compound & symmetry & method & bulk modulus [GPa] \\
\hline
Ru$_2$ErP$_2$ & I4/mmm & r2SCAN meta-GGA & 185 \\
monoclinic Cu$_{2}$ZnSnTe$_{2}$Se$_{2}$ & C2 & r2SCAN+rVV10 & 60 \\
C11H11Br2N2Sb & P21/m & r2SCAN+rVV10 & 12 \\
tetragonal Ca$_{2}$ZnSbN & P4/mmm & r2SCAN meta-GGA & 70 \\
CaCo2SiB & I4mm & r2SCAN meta-GGA & 87 \\
Ta3MoCo2 & Fmm2 & r2SCAN meta-GGA & 247 \\
rhombohedral La$_{3}$Ni$_{2}$Ir$_{7}$ & R-3m & r2SCAN meta-GGA & 196 \\
hexagonal Y$_{3}$NiIr$_{2}$In$_{3}$ & P-62m & r2SCAN meta-GGA & 110 \\
rhombohedral CuMn$_{3}$Cr$_{8}$S$_{16}$ & R3m & r2SCAN meta-GGA & 92 \\
C13H12O2 & P-1 & r2SCAN+rVV10 & 13 \\
hexagonal Ag$_{2}$Nb$_{2}$(P$_{2}$O$_{7}$)$_{3}$ & P6$_{3}$/m & r2SCAN meta-GGA & 30 \\
trigonal Zn$_{4}$MnO$_{5}$ & P3m1 & r2SCAN+U & 142 \\
LuAsSe & Pnma & r2SCAN meta-GGA & 83 \\
tetragonal Hf$_{3}$Pt$_{12}$Ga & P4/mmm & r2SCAN meta-GGA & 245 \\
Ag3Ga2AlSe6 & I-4 & r2SCAN meta-GGA & 58 \\
hexagonal ZrCo$_{6}$Ge$_{6}$ & P6/mmm & r2SCAN meta-GGA & 189 \\